Computed values

At the TASK level, Hf$_2$N$_3$Na in P-3m1 shows a calculated E$_g$^dir of 3.659 eV.